DFT results

Q: What does GGA-PBE give for MnFeNi$_6$ (Fm$\bar{3}$m, #225)?
A: The magnetic moment is 1.2 μB per atom.

Task: estimate the HSE06@PBE result for BAlAsSb (R3m, #160).
Answer: calculated min. direct gap 1.898 eV